Simulation summary

Task: estimate the r2SCAN meta-GGA result for monoclinic La$_{5}$YP$_{2}$As$_{4}$ (C2/m).
Answer: enthalpy of formation -1.83 eV/atom

Task: estimate the rVV10 result for CaCdI4 (C2/m).
Answer: B$_{0}$ 18 GPa

Q: What does DFT (PBEsol) give for tetragonal BaPd$_{2}$Sb$_{2}$ (P4/nmm)?
A: The DOS near E$_{F}$ (about ±0.2 eV) is 0.527 states/eV per atom.

Task: estimate the EV93 result for a (11$\bar{2}$0)-oriented surface of trigonal AuCu$_{3}$Sn$_{2}$Bi$_{2}$ (P3m1) (10.7 Å thick film).
Answer: DOS near E$_{F}$ (about ±0.2 eV) 0.391 states/eV per atom

Task: estimate the r²SCAN+rVV10 result for lutetium incorporated on the lead sublattice in litharge (PbO) (1 of 16 replaced).
Answer: total spin magnetic moment of the cell 1 Bohr magnetons and largest on-site spin moment 0.053 Bohr magnetons

Q: What does PET-OMat-S (machine-learned potential) give for monoclinic Sn$_{2}$Ge$_{2}$Si$_{9}$C (Cm)?
A: The B$_{0}$ is 76 GPa.

Q: What does DD-r²SCANH give for Cs substituting for Rb (next to 4 Au and 2 Br) in Rb3AuBr2 (I4/mmm) (1 in 15)?
A: The calculated largest E$_{g}$ near the Fermi energy is 4.887 eV and the calculated energy gap between occupied and unoccupied states is 4.887 eV.

Task: estimate the HSE06 hybrid DFT result for K2CuAgHf2S6 (Amm2).
Answer: enthalpy of formation -1.33 eV/atom